First-principles data

Compound  Space group  Case  Method  Result
FeCo2Pd2  Cm  -  PBEsol+DMFT  maximum long-time d-shell magnetic moment in the paramagnetic phase 2.423 Bohr magnetons; largest unscreened (instantaneous) d-shell local moment 2.710 Bohr magnetons
B2 RuAl  Pm-3m  -  PBEsol+DMFT  maximum long-time d-shell magnetic moment in the paramagnetic phase 0.127 Bohr magnetons; largest unscreened (instantaneous) d-shell local moment 1.410 Bohr magnetons
Zr2Ti2CrN5  R3m  neutral Zr vacancy (site 1 of 2), 40-atom cell  PBEsol+DMFT  maximum long-time d-shell magnetic moment in the paramagnetic phase 2.370 Bohr magnetons; largest unscreened (instantaneous) d-shell local moment 2.732 Bohr magnetons
chromium antimony triselenide  No. 62  Hg substitutional on Sb, 1/8 substitution  PBEsol+DMFT  maximum long-time d-shell magnetic moment in the paramagnetic phase 3.231 Bohr magnetons; largest unscreened (instantaneous) d-shell local moment 3.445 Bohr magnetons
tin(IV) sulfide  No. 166  Cr substitutional on Sn (site 1 of 2), 1/12 substitution  PBEsol+DMFT  maximum long-time d-shell magnetic moment in the paramagnetic phase 3.099 Bohr magnetons; largest unscreened (instantaneous) d-shell local moment 3.337 Bohr magnetons
spinel Mg₂VO₄  -  -  PBEsol+DMFT  maximum long-time d-shell magnetic moment in the paramagnetic phase 0.973 Bohr magnetons; largest unscreened (instantaneous) d-shell local moment 1.525 Bohr magnetons
holmium nickel borocarbide(100) surface  No. 139  d_slab = 5.2 Å  PBEsol+DMFT  maximum long-time d-shell magnetic moment in the paramagnetic phase 0.050 Bohr magnetons; largest unscreened (instantaneous) d-shell local moment 1.042 Bohr magnetons; quasiparticle mass enhancement 1/Z 1.147
CrIr₃  No. 221  Fe substitutional on Ir, 1/24 substitution  PBEsol+DMFT  maximum long-time d-shell magnetic moment in the paramagnetic phase 1.334 Bohr magnetons; largest unscreened (instantaneous) d-shell local moment 2.348 Bohr magnetons
CsCl-type TiCo  -  Sc substitutional on Ti, 1/16 substitution  PBEsol+DMFT  maximum long-time d-shell magnetic moment in the paramagnetic phase 0.504 Bohr magnetons; largest unscreened (instantaneous) d-shell local moment 1.626 Bohr magnetons
YScFe₂CGe₂(010) surface  No. 8  d_slab = 5.8 Å  PBEsol+DMFT  maximum long-time d-shell magnetic moment in the paramagnetic phase 0.705 Bohr magnetons; largest unscreened (instantaneous) d-shell local moment 1.866 Bohr magnetons; quasiparticle mass enhancement 1/Z 1.511
Ba3MnNb2O9  P-3m1  neutral Nb vacancy, 30-atom cell  PBEsol+DMFT  maximum long-time d-shell magnetic moment in the paramagnetic phase 2.980 Bohr magnetons; largest unscreened (instantaneous) d-shell local moment 3.183 Bohr magnetons
6R-TaSe2  R3m  Ti substituting for Ta (site 1 of 2), 1 in 8  PBEsol+DMFT  maximum long-time d-shell magnetic moment in the paramagnetic phase 0.159 Bohr magnetons; largest unscreened (instantaneous) d-shell local moment 1.529 Bohr magnetons